1. O interstitial near the amorphous ZrO2/amorphous Al2O3 interface, 2.6 Å from interface 2 in a-Al2O3, coordinated by 2 Al and 1 O in the +2 charge state and by 3 Al in the -2 charge state: TASK (remark: one site in one model; the defect moves or rebonds away from this site; not converged with the cell's size; its depth differs with its charge; the same calculation in HSE06 missed its lab check) transition level above valence band of amorphous ZrO2 (0/-2) 1.19 eV